DFT results

the reaction Al(iPr-amd)(C2H5)* → Al(iPr-amd)* + C2H5* on Al/Cu-terminated η2-CuAl(001) (axes b < c < a), iPr-amd: N,N'-diisopropylacetamidinate by rev-vdW-DF2 => Al-C distance in the transition state (breaking bond) 2.89 Å, magnitude of the transition state's imaginary frequency (rigid slab) 55 cm-1, net Bader charge on the adsorbate in the transition state 0.15 e, zero-point correction to the forward barrier -0.03 eV
Al(CH3CH(CH2)CH3)(EtCp)* → Al(CH3CH(CH2)CH3)* + (EtCp)* at the Al/Ru-terminated RuAl(110) surface by rev-vdW-DF2 => Al-C distance in the transition state (breaking bond) 2.78 Å, magnitude of the transition state's imaginary frequency (rigid slab) 104 cm-1, net Bader charge on the adsorbate in the transition state 0.21 e, zero-point correction to the forward barrier 0.00 eV